First-principles data

| Crystal | Case | Method | Remark | Result |
|---|---|---|---|---|
| H-covered Si(001)-2×1 | reaction GeH3(g) + H* → GeH4(g) (abstraction by a radical) at a surface Si atom, 2.36 nm² cell | r2SCAN+rVV10 | its k-points omit Γ, so the gap may be too wide | highest occupied level of the slab (before the step, relative to vacuum) -5.38 eV; lowest unoccupied level of the slab (before the step, relative to vacuum) -3.40 eV; highest occupied level of the slab (after the step, with any gaseous product gone, relative to vacuum) -5.12 eV |
| α-quartz SiO2(0001) surface with 9.7 F atoms/nm² | etch step (*O)SiF3 + FNO(g) → *ONO + SiF4(g) (FNO breaking the last Si-O back bond; once the site has reacted with 1 HF), 1.44 nm² cell | r2SCAN+rVV10 | one edge is a state of the slab's back | highest occupied level of the slab (before the step, relative to vacuum) -9.24 eV; lowest unoccupied level of the slab (before the step, relative to vacuum) -2.67 eV; highest occupied level of the slab (after the step, with any gaseous product gone, relative to vacuum) -8.75 eV; lowest unoccupied level of the slab (after the step, with any gaseous product gone, relative to vacuum) -5.22 eV |
| β-Si3N4(0001) with a mixed termination of 6.0 NH2 nm⁻² and 6.0 NH nm⁻² | etch step (*N)2(*NH)SiH + H2O(g) → (*N)2(*NH)Si(OH) + H2(g) (H2O replacing H), 1.50 nm² cell | r2SCAN+rVV10 | - | highest occupied level of the slab (after the step, with any gaseous product gone, relative to vacuum) -4.48 eV; lowest unoccupied level of the slab (after the step, with any gaseous product gone, relative to vacuum) -0.57 eV; change in the cell's outward dipole (after the step, with any gaseous product gone, from the surface before the step) -0.13 e Å |